DFT results

Task: estimate the GGA-PBEsol result for TaPd3 in Pmmn.
Answer: DOS near E_F (about ±0.2 eV) 0.529 states/eV per atom, polycrystalline shear modulus in the Voigt-Reuss-Hill approximation 83.42 GPa, polycrystalline Young's modulus (Hill) 223.9 GPa, Poisson's ratio (Voigt–Reuss–Hill average) 0.342, polycrystalline longitudinal sound velocity 5.002 km s⁻¹ and polycrystalline transverse sound velocity 2.451 km s⁻¹

Task: estimate the r²SCAN+SOC result for Rh2MgIn in P4/mmm, No. 123.
Answer: DOS near E_F (about ±0.2 eV) 0.315 states/eV per atom and average Fermi velocity 6.684 10⁵ m/s

Task: estimate the HSE result for ordered Sn0.25Si0.75 in Cmcm, No. 63.
Answer: DOS near E_F (about ±0.2 eV) 0.069 states/eV per atom

Q: What does r²SCAN-L give for TiZrGe in I4/mmm, No. 139?
A: The DOS near E_F (about ±0.2 eV) is 0.699 states/eV per atom.

Q: What does DFT-LDA give for ordered HgGa0.5Al0.5 in C2/m, No. 12?
A: The DOS near E_F (about ±0.2 eV) is 0.334 states/eV per atom.

Q: What does r²SCAN give for MgAuPtAl in F-43m, No. 216?
A: The DOS near E_F (about ±0.2 eV) is 0.267 states/eV per atom, the average Fermi velocity is 12.28 10⁵ m/s, the free-carrier plasma energy averaged over all directions is 8.258 eV and the ρ × λ (directional average) is 8.932 10⁻¹⁶ Ω m².

Task: estimate the HSE result for TiMoSi2 in C2/m, No. 12.
Answer: DOS near E_F (about ±0.2 eV) 0.485 states/eV per atom and average Fermi velocity 5.729 10⁵ m/s

Task: estimate the r²SCAN-L result for CuGeAsSe in R3m, No. 160.
Answer: DOS near E_F (about ±0.2 eV) 0.150 states/eV per atom